Simulation summary

LaIr2P [Cmcm] was studied in r2SCAN, where its ⟨ε_2^inter⟩ (800–2500 nm) equals 21.
Within r2SCAN, NbMnPt6 [P4/mmm] is found to have a mean atomic volume of 15.3 Å^3/atom.